DFT results

Crystal  Case  Method  Remark  Quadrupole coupling C_Q of ⁶⁷Zn [MHz]
amorphous InGaZnO4 of low density (5.53 g/cm³)  Zn atom (bonded to 5 O at 1.95 to 2.30 Å), defect-free, quenched sample 7  HSE06 on r2SCAN geometries  such values missed their lab check; a learned potential made the glass  25.0